Crystal	Space group	System	Functional	net magnetic moment μ [μ_B/atom]
nickel metasilicate	R-3, rhombohedral	uniaxial [0001] strain of -0.75%	GGA-PBEsol	0.40
RhNiAg4	Pmmm, orthorhombic	at the lattice parameters of RhPdAg4	optB86b-vdW	0.09
CoNiTe2O2	P4mm, tetragonal	biaxially strained by +2.4% in the (001) plane, cell otherwise fixed	r²SCAN	0.55
PbRuTeO6	P312, trigonal	pressure: 2.5 GPa	vdW-DF2	0.22